Simulation summary

Calculations on gaseous PdH2⁺ (doublet, rearranged, cation of: palladium dihydride) with ωB97X-D3(BJ) yield a zero-point vibrational energy (ZPVE) of 0.388 eV. With ωB97X-D3(BJ), we obtain for gaseous COBr⁻ (singlet, in loosely held pieces, anion of: bromooxocarbon) a zero-point vibrational energy (ZPVE) of 0.150 eV. With ωB97X-D3(BJ), we obtain for gaseous PCl2(NHMe)⁺ (doublet, cation of: dichloro(methylamino)phosphine) a zero-point vibrational energy (ZPVE) of 1.617 eV. With ωB97X-D3(BJ), we obtain for gaseous ZrF4(OH2) (name: aquatetrafluorozirconium) a zero-point vibrational energy (ZPVE) of 0.901 eV, a lowest harmonic vibrational frequency of 85 cm⁻¹ and an ω_max (harmonic) of 3921 cm⁻¹. With ωB97X-D3(BJ), we obtain for gaseous GeCl(OMe)⁻ (doublet, anion of: chloro(methoxo)germanium) a zero-point vibrational energy (ZPVE) of 1.143 eV, a lowest harmonic vibrational frequency of 88 cm⁻¹ and an ω_max (harmonic) of 3042 cm⁻¹. Calculations on gaseous SOCl2⁻ (doublet, anion of: thionyl chloride) with ωB97X-D3(BJ) yield a zero-point vibrational energy (ZPVE) of 0.139 eV. Calculations on gaseous SbHCl (name: chlorohydridoantimony) with ωB97X-D3(BJ) yield a zero-point vibrational energy (ZPVE) of 0.188 eV. With ωB97X-D3(BJ), we obtain for gaseous Sn(OH)3⁻ (singlet, anion of: trihydroxotin) a zero-point vibrational energy (ZPVE) of 1.047 eV, a lowest harmonic vibrational frequency of 143 cm⁻¹ and an ω_max (harmonic) of 3857 cm⁻¹. Calculations on gaseous SbCl3(NH3)⁻ (doublet, in loosely held pieces, anion of: amminetrichloroantimony) with ωB97X-D3(BJ) yield a zero-point vibrational energy (ZPVE) of 1.058 eV, a lowest harmonic vibrational frequency of 28 cm⁻¹ and an ω_max (harmonic) of 3607 cm⁻¹. With ωB97X-D3(BJ), we obtain for gaseous MoS3⁺ (doublet, rearranged, cation of: molybdenum trisulfide) a zero-point vibrational energy (ZPVE) of 0.134 eV. With ωB97X-D3(BJ), we obtain for gaseous MnBr(CO)⁻ (quartet, anion of: bromo(carbonyl)manganese) (remark: the ion may have a lower form) a zero-point vibrational energy (ZPVE) of 0.216 eV, a lowest harmonic vibrational frequency of 68 cm⁻¹ and an ω_max (harmonic) of 1803 cm⁻¹. Calculations on gaseous BMe(NMe2)2⁺ (doublet, cation of: bis(dimethylamino)(methyl)borane) with ωB97X-D3(BJ) yield a zero-point vibrational energy (ZPVE) of 5.645 eV. With ωB97X-D3(BJ), we obtain for gaseous C2H3⁻ (singlet, anion of: vinyl radical) a zero-point vibrational energy (ZPVE) of 0.981 eV, a lowest harmonic vibrational frequency of 878 cm⁻¹ and an ω_max (harmonic) of 3005 cm⁻¹. With ωB97X-D3(BJ), we obtain for gaseous GaMe2(CH2tBu)⁻ (doublet, anion of: dimethyl(neopentyl)gallium) (remark: the ion is at best metastable) a zero-point vibrational energy (ZPVE) of 5.954 eV. With ωB97X-D3(BJ), we obtain for gaseous PMe2(SMe)⁺ (doublet, cation of: (methanethiolato)dimethylphosphine) a zero-point vibrational energy (ZPVE) of 3.154 eV. Calculations on gaseous WF2Cl3⁺ (singlet, cation of: trichlorodifluorotungsten) with ωB97X-D3(BJ) yield a zero-point vibrational energy (ZPVE) of 0.262 eV, a lowest harmonic vibrational frequency of 91 cm⁻¹ and an ω_max (harmonic) of 745 cm⁻¹.